indium gallium aluminum nitride (InGaAlN3) [P3m1] by DFT-LDA (remark: doubtful: it includes the strain energy of another functional's geometry) => heat of formation -0.8 eV/atom
barium iridium nickel oxide (Ba2IrNiO6) [Fm-3m] by rMGGAC => net magnetization 0.5 μB/atom
VSn2S5Se [P3m1] by HSE06+D3(BJ) => average volume per atom 21 Å3/atom
strontium magnesium sulfide (SrMg3S4) [P4/mmm] by r2SCAN meta-GGA => heat of formation -1.8 eV/atom
Ca2AgAu [Amm2] by r2SCAN meta-GGA => heat of formation -0.6 eV/atom
AcRhH6 [R-3m], -3% biaxial strain in the (0001) plane by HSE06 hybrid DFT => computed band-gap energy 3.1 eV
beryllium sulfide (BeS) [P-3m1] by rev-vdW-DF2 (remark: without LO-TO splitting) => highest optical phonon frequency at Γ 584 cm⁻¹
Ti4AsN2S [P-6m2] by MACE-MPA-0 (machine-learned potential) => elastic stiffness constant C44 147.3 GPa, Voigt-Reuss-Hill Poisson ratio ν_VRH 0.269, polycrystalline P-wave velocity 8.020 km/s, transverse acoustic velocity vT in polycrystalline form 4.507 km/s, θD^el 642.9 K
calcium germanide (Ca2Ge) [Fm-3m], +1.5% biaxial strain in the (001) plane by HSE06 hybrid DFT => computed min. direct gap 1.055 eV
La2Ge2Se [R-3m], at 2 GPa by GGA-PBEsol => average volume per atom 24 Å3/atom
iron germanide (Fe9Ge) [C2/m], at 10 GPa by r2SCAN meta-GGA => first-shell Fe bond distance (max.) 2.918 Å, volumetric change -4.922 %
VNi5 [P-62m] by r2SCAN meta-GGA => heat of formation -0.1 eV/atom
Na2PbI4 [Cmmm] by mBJ => effective mass of electrons 0.64 m_e
Hf2N2O [I4/mmm] by GGA-PBEsol => computed min. direct gap 2.154 eV
RbTlPdF3Br [Pm], -2% biaxial strain in the (001) plane by GGA-PBEsol (remark: without LO-TO splitting) => highest optical phonon frequency at Γ 505 cm⁻¹
CdHgZn2Te4 [P3m1] by r2SCAN meta-GGA => effective mass of electrons 0.07 m_e